DFT results

Ag2FeGaTe4 (I-4, tetragonal); LDA; calculated band gap: 0.00 eV
ordered Cd0.5Hg0.5Br2 (P-4m2, tetragonal); r²SCAN+rVV10; formation energy from the elements: -0.92 eV/atom
CoMn3 (P4/mmm, tetragonal); r2SCAN; DOS near EF (about ±0.2 eV): 1.069 states/eV per atom; average Fermi velocity: 2.795 10⁵ m/s; spin polarization ratio near the Fermi energy: 14.84 %; largest on-site spin moment: 3.405 Bohr magnetons
α-quartz O2Si; PBE; a: 5.029 Å; unit-cell parameter c: 5.518 Å; D_calc: 2.476 g/cm³; average nearest-neighbor distance: 1.626 Å; minimum first-shell distance around O: 1.626 Å; longest O bond length in the first coordination shell: 1.628 Å [lab value: a = 4.903, c = 5.393 Å (quartz), density = 2.648 g/cm³ (α-quartz)]
FeNi (C2/m, monoclinic), uniaxial strain ∥ [010]: -3%; PW91; DOS near EF (about ±0.2 eV): 1.008 states/eV per atom; average Fermi velocity: 2.605 10⁵ m/s; spin polarization ratio near the Fermi energy: -56.54 %; largest on-site spin moment: 2.510 Bohr magnetons [lab value: unstrained Fe0.5Ni0.5 (alloy, Fm-3m): ordered moment = 2.6 μB (for Fe, neutron diffraction and magnetometry)]
Ge4NiPd3 (Pm, monoclinic), under 5 GPa; RPBE; calculated band gap: 0.00 eV
CdHgNi4O8 (F-43m); LDA; formation energy from the elements: -0.99 eV/atom
κ-AlCCo3; PBEsol; a: 3.680 Å; D_calc: 7.192 g/cm³; average nearest-neighbor distance: 1.992 Å; minimum first-shell distance around C: 1.840 Å; longest C bond length in the first coordination shell: 1.840 Å
HfS2, two-dimensional (2D) nanosheet; RPBE; calculated minimum direct band gap: 2.155 eV
Ge2Hf5Si6W3 (Pmm2, orthorhombic); PBEsol; longest Ge bond length in the first coordination shell: 3.210 Å
β-N4Si3 (P63/m, hexagonal); PBE0@PBE; calculated band gap: 6.45 eV [lab value: N4Si3 (amorphous): band gap = 5.0 eV (approximate value)]
SnGe3 (Cm), +4.5% shear strain between [001] and [100]; PBE; DOS near EF (about ±0.4 eV): 0.112 states/eV per atom; strain energy per atom: 5.122 meV/atom; shear stress σs: 1.301 GPa